Computed values

r2SCAN on HSE06 geometries run on beta-gallium oxide (C2/m, monoclinic), complex of tin at the gallium position and iron at the gallium position, charge +1, spin 5/2, on the Ga site with 6 O at a mean 2.00 Å and the Ga site with 6 O at a mean 2.00 Å, about C1 symmetry, nucleus: O with 2 Ga at 1.84 to 1.94 Å and 1 Fe at 1.96 Å, 1.96 Å from the atom with the most spin finished: quadrupolar coupling constant χ of oxygen-17 = 4.24 MHz, ∫(ρ↑ − ρ↓) dV over the atom's Voronoi cell = 0.156 electrons
r2SCAN on HSE06 geometries run on wurtzite gallium nitride, complex of calcium at the gallium position and aluminum at the gallium position, charge +1, spin 1, about C1 symmetry, nucleus: Al with 4 N at 1.85 to 1.91 Å, part of the defect, 4.0 Å from the atom with the most spin finished: e²qQ/h of ²⁷Al = 3.13 MHz, ∫(ρ↑ − ρ↓) dV over the atom's Voronoi cell = -0.001 electrons
DFT (r2SCAN) run on C on Si's site with added F near the interface of SiO2 on the polar faces of 4H-SiC, 0.8 Å into the 4H-SiC from interface 1, the Si face, (0001), of 4H-SiC against SiO2 (remark: one site in one model; includes a wider rearrangement of the stack; not checked against measurements) finished: E_b(F) (free-atom reference, E_F = E_V of 4H-SiC, positive if bound) = 5.92 eV
LC-ωPBE-D3(BJ)/SMD//B3LYP-D4 with no outer waters run on the aqueous equilibrium [Ce(H2O)8]³⁺ + C6H15NO3 ⇌ [Ce(C6H15NO3)(H2O)5]³⁺ + 3 H2O, ligand, in any protonation state: triethanolamine (remark: the same calculation in ωB97M-V/SMD missed its lab check; the method's mean absolute error on like measurements is 10.4 log units) finished: log10 of the complex formation constant at 25 °C = 8.3
DFT (r2SCAN) run on InAs (F-43m) with Cl on 6.25% of the As sites (1.1×10²¹ cm⁻³), periodic array of neutral dopants, at the undoped r2SCAN+rVV10 lattice, site symmetry mm2, no spin-orbit coupling (remark: not checked against measurements; the host is distorted throughout the cell; the conduction band edge is ill-defined) finished: fourth-lowest split CBM level, shift on doping = 0.524 eV, spectral weight fraction of the fourth-lowest component of the split conduction band edge = 49 %
PBEsol on HSE06 geometries run on alpha-alumina, silver at the aluminum position, charge 0, spin 1, about C3 symmetry, nucleus: Al with 6 O at 1.82 to 1.99 Å, 3.25 Å from the atom with the most spin, mean of 3 alike (remark: the isotropic part lacks core polarization) finished: isotropic ²⁷Al HFCC = -2.12 MHz, ²⁷Al anisotropic hyperfine constant b (A∥ = a + 2b) = 0.39 MHz
r2SCAN+rVV10 run on hydroxylated α-cristobalite SiO₂(101) (single silanols, 4.9 OH/nm²), O atom (in C12H21O5Ti; bonded to O and C; one of 2 alike) of the adsorbed product of the step O-Ti(C5Me5)(OMe)2* + O3 → O-Ti(OMe)2(C5Me5O3)* (earlier: Ti(C5Me5)(OMe)3 binds at O-H and loses OMe as MeOH), 0.61 nm⁻² coverage (remark: the product may have lower forms) finished: oxygen–oxygen bond length = 1.43 Å, r(O-C) = 1.46 Å, height above the topmost non-hydrogen atom of the adsorbate-free surface = 3.6 Å
LAK on r2SCAN geometries run on tin-doped c-SrTiO₃ (Pm-3m) (Sn on 12.5% of Ti sites, 2.1×10²¹ Sn atoms per cm³), neutral dopants in a periodic supercell, undoped r2SCAN lattice parameters, without SOC (remark: not checked against measurements; forms that distort the whole host were lower) finished: dopant-induced shift of the lowest CBM sublevel = -22.930 eV, lowest-sublevel spectral weight of the split conduction band minimum (CBM) = 10 %, shift of the second-lowest split CBM level upon doping = 0.064 eV, Bloch spectral weight of the next-to-lowest level of the split CB edge = 61 %, energy shift upon doping of the third-lowest level of the split conduction band minimum = 0.695 eV, spectral weight of level 3 (third-lowest in energy) of the split conduction band edge = 26 %
r2SCAN+rVV10 run on Ge(100)-(2×1) with mixed SH/H termination, one SH and one H on every dimer, all SH on a common side of the row, etch step (*Ge)2(*GeH)Ge(SH) + HCl(g) → (*Ge)(*GeH)GeCl(SH) + *GeH (HCl breaking the Ge-Ge back bond), site atom Ge initially bonded to S (2.26 Å) and three Ge (2.45, 2.46, 2.50 Å), 1.28 nm² supercell finished: germanium-chlorine distance in the transition-state geometry, for the bond that forms = 3.12 Å, germanium-hydrogen distance in the transition-state geometry, for the bond that forms = 1.74 Å, chlorine-hydrogen distance in the transition-state geometry, for the bond that breaks = 1.92 Å, Ge-Ge distance at the transition state, a bond that the reaction breaks = 2.88 Å, lower bound on the imaginary frequency of the transition state = 411 cm⁻¹
DFT (r2SCAN) run on zincite (zinc oxide), phosphorus at the oxygen position, defect charge -1, point group C3v finished: ⟨d(P–Zn)⟩ over 4 Zn neighbors of the defect P = 2.210 Å, net integrated spin magnetization = 0 μ_B
DFT (r2SCAN) run on amorphous InZnO_x (In/Zn = 1/3), Zn atom (bonded to 4 O; 3.31 Å from the defect) at an O vacancy with one H 3.4 Å away (charge -1; as H on metal; the missing O was bonded to 3 In and 1 Zn; the metals nearest to the vacant site are In at 1.7 Å, Zn at 2.0 Å, Zn at 2.2 Å, Zn at 2.7 Å and Zn at 3.0 Å) (remark: such values missed their lab check; a learned potential made the glass; it may ionize in a larger cell; metals trap two of the electrons, and in HSE06 such forms are almost never as stable as charge +1) finished: zinc-67 quadrupolar coupling C_Q = 15.9 MHz, asymmetry η_Q of the quadrupole coupling tensor = 0.77
B3LYP-D4/C-PCM run on first reaction intermediate formed when H₃PO₄ breaks the Mo-O bond of MoO₂(OH)-OMoO₂OH (a model cluster for MoO₃) in water, no further explicit waters, etchant at 1 mol/L, a path on which the metal first binds the new group; at this point: with the bond whole and a new group other than water on the metal finished: interatomic distance r(Mo-O) for the bond to the departing group = 1.919 Å